Calculated properties

## the reaction Mo(N(CH3)2)4(g) + 5 NH3(g) → MoN(s) + 8 HCN(g) + 31/2 H2(g)
optB88-vdW//rev-vdW-DF2 results
remark: this method missed its lab check, putting depositions too far uphill
electronic reaction energy: 15.57 eV
reaction free energy with each gas at 1 bar (200 °C): 0.92 eV
reaction free energy with each gas at 1 bar (300 °C): -1.38 eV
reaction free energy with each gas at 1 bar (400 °C): -3.72 eV

## amorphous In-Ga oxide (In:Ga = 1:1), O atom (bonded to 1 In and 2 Ga at 1.85 to 2.11 Å), defect-free, quenched sample 8
r²SCAN with semicore states results
remark: such values missed their lab check; a learned potential made the glass
quadrupole coupling C_Q of ¹⁷O: 6.25 MHz

## NbAl<sub>3</sub> (niobium trialuminide) (#139), sodium substituting for niobium
optB86b-vdW on r²SCAN geometries results
remark: not checked against measurements
solution energy (against bulk Na and bulk Nb): 2.99 eV

## Ti<sub>2</sub>CN (#141), lithium interstitial, an ordered alloy
PBEsol on r²SCAN geometries results
remark: not checked against measurements
solution energy (against bulk Li): 4.04 eV

## monoclinic zirconia (#14), tellurium substituting for oxygen, charge +2, on the O site with 3 Zr at 2.05 to 2.16 Å
r²SCAN results
remark: such values missed their lab check
initial-state O 1s binding-energy shift from the perfect crystal (one atom 3.4 Å from the defect's centre, the lower in value of 2 sorts there): 0.38 eV
initial-state O 1s binding-energy shift from the perfect crystal (one atom 3.4 Å from the defect's centre, the higher in value of 2 sorts there): 0.45 eV
initial-state O 1s binding-energy shift from the perfect crystal (one atom 3.5 Å from the defect's centre): 0.13 eV
initial-state O 1s binding-energy shift from the perfect crystal (one atom 3.6 Å from the defect's centre): 0.53 eV
initial-state O 1s binding-energy shift from the perfect crystal (one atom 4.3 Å from the defect's centre): 0.68 eV
initial-state O 1s binding-energy shift from the perfect crystal (one atom 4.6 Å from the defect's centre): 0.70 eV

## H-passivated Si(111) surface with one H bonded to each top-layer Si, band of the antisymmetric Hf-N stretch of N bonded to two C and Hf (mixed with the rock of CH3 bonded to C; one mode per cell) at the reacting site after the step Si-H* + Hf(NEtMe)4 → Si-Hf(NEtMe)3* + HNEtMe, 1.2 nm² cell
rev-vdW-DF2 results
remark: the product may have lower forms
harmonic wavenumber: 567 cm-1

## reaction SiH<sub>3</sub>Cl* → SiH<sub>2</sub>Cl* + H* on Si-terminated CoSi<sub>2</sub>(111) precovered with 1.8 PF<sub>3</sub> per nm², 1.12 nm² cell
rev-vdW-DF2 results
remark: this method missed its lab check on clean surfaces' barriers; any barrier to entering the layer is left out; the saddle is mainly another motion than the bond's breaking; DFT didn't follow the whole path
energy of the transition state relative to the gas-phase reactant: 0.23 eV

## Al<sub>3</sub>InP<sub>4</sub> (#215), magnesium substituting for indium, an ordered alloy, with the pure elements as reservoirs
HSE06 results
remark: not checked against measurements
formation energy with Fermi level in mid gap: -0.13 eV
most stable charge with Fermi level in mid gap: -1 e
formation energy with Fermi level at valence band top (charge -1): 1.07 eV

## hydroxylated m-HfO<sub>2</sub>(-111) surface (OH coverage: 2.3 nm⁻² terminal, 2.3 nm⁻² bridging), band of the antisymmetric Hf-O stretch of O bonded to three Hf and Ru (mixed with the Hf-O stretch of O bonded to two Hf and Ru; the lower in wavenumber of 2 such; 2 modes per cell) at the reacting site after the step O-H* + RuCp2 → O-Ru(C5H5)* + CpH, 1.3 nm² cell
r²SCAN+rVV10 results
remark: such values missed their lab check in r2SCAN+rVV10; the product may have lower forms
harmonic wavenumber (intensity-weighted mean): 526 cm-1
harmonic wavenumber with D in place of H: 514 cm-1

## IrCl3/IrSi(011) (b < a < c setting, Si-terminated) with 12.7 H/nm² preadsorbed, periodic surface cell of 1.57 square nanometres
rev-vdW-DF2 results
remark: it may split as it lands
shortest bond from adsorbate Ir to surface Si: 2.28 Å
shortest bond from adsorbate Ir to surface Ir: 2.88 Å
shortest bond from adsorbate Cl to surface Si: 2.21 Å
longest Ir-Cl bond length within the adsorbate: 2.45 Å

## a 6-layer stack of MoS2 in AbA BcB AbA BcB CaC AbA stacking, sites lettered from the bottom, anions in capitals
LDA results
remark: not checked against measurements
spacing between the facing atomic planes of layers 1 and 2 (from the bottom): 2.888 Å
spacing between the facing atomic planes of layers 2 and 3 (from the bottom): 2.899 Å
spacing between the facing atomic planes of layers 3 and 4 (from the bottom): 2.901 Å
spacing between the facing atomic planes of layers 4 and 5 (from the bottom): 2.897 Å
spacing between the facing atomic planes of layers 5 and 6 (from the bottom): 2.888 Å

## α-cristobalite SiO<sub>2</sub>(101) with a single-silanol surface concentration of 4.9 × 10¹⁴ cm⁻², reaction O-SiH2(NHtBu)* + NH3 → O-SiH(NH2)(NHtBu)* + H2 (co-reactant's ligand exchange; following O-H* + SiH2(NHtBu)2 → O-SiH2(NHtBu)* + tBuNH2; the grafted Si is bonded to one O of the surface), 1.63 nm² cell
rev-vdW-DF2//r²SCAN+rVV10 results
remark: not checked against measurements
adsorption energy before reaction (negative if bound): -0.64 eV
reaction energy (from the separated reactants to the separated products): -0.74 eV